Computed values

formula & space group & method & electronic permittivity by r2SCAN \\
\hline
monoclinic PbB2Se4 & P21/c, monoclinic & DFT-r2SCAN & 7.61 \\